Computed values

Within PBE+D3(BJ), GaPS2Te2 (C2) is found to have a Ga-site bond length averaged over the 2 nearest neighbours of 2.350 Å.